Computed values

We ran optB88-vdW on PtAgBi₂ (space group P-3m1, no. 164) and found that its density of states within about 0.2 eV of the Fermi level is 0.365 states/eV per atom and its mean Fermi velocity is 7.335 10⁵ m/s.

We ran rev-vdW-DF2 on the (001) surface of Sr3ZnIn (space group Cmcm) (8.5 Å film) and found that its density of states within about 0.2 eV of the Fermi level is 0.823 states/eV per atom.